With PET-MAD-S 1.6 (machine-learned potential), we obtain for In₃ScO₆ (space group R3) (-3% equibiaxial strain in (0001), other strain components zero) a strain energy of 34.64 meV per atom and an average in-plane stress (σ_xx + σ_yy)/2 (tensile > 0) of -15.82 GPa.

Calculations on scheelite-type silver perrhenate (+2.4% equibiaxial strain in (100)) with DFT (PBEsol) yield a conduction-band effective mass of 0.97 m_e.